DFT results

LAK predicts that Ag$_4$Pt$_5$ (space group I4/mmm) (remark: doubtful: it includes the strain energy of another functional's geometry) has a formation energy per atom of 0.02 eV per atom.

MS0 gives Bi$_2$ZnNi$_9$ (space group P4/mmm) (remark: doubtful) a formation energy per atom of 0.09 eV per atom.

r2SCAN meta-GGA predicts that AgScSe$_2$ (space group R$\bar{3}$m) has a formation energy per atom of -1.25 eV per atom.

RPA@r²SCAN gives In$_3$P$_2$As (space group Immm) a formation energy per atom of -0.06 eV per atom.